Simulation summary

- polar Pca2₁ orthorhombic HfO2, (101) layer biaxially strained by -1%: r2SCAN+rVV10 (remark: not checked against measurements) mean static permittivity (at fixed strain) 20.4, static permittivity normal to the film (at fixed strain) 20.2, mean optical permittivity 4.74, static permittivity along the long axis a (at fixed strain) 18.4, static permittivity along b (at fixed strain) 21.6, static permittivity along the polar axis c (at fixed strain) 21.0
- reaction of Si(NH2)2F-N(SiH3)2 (SiN cluster model) with liquid water to break the Si-N bond, microsolvated by 3 additional waters, in pure water, associative channel: ωB97M-V/SMD//B3LYP-D4 (remark: this method missed its lab check) electronic energy of the sixth intermediate relative to the separated reactants (adduct) -62.0 kJ/mol, electronic energy of the seventh transition state relative to the separated reactants (Si-N breaks) -53.9 kJ/mol, electronic energy of the product complex relative to the separated reactants -114.0 kJ/mol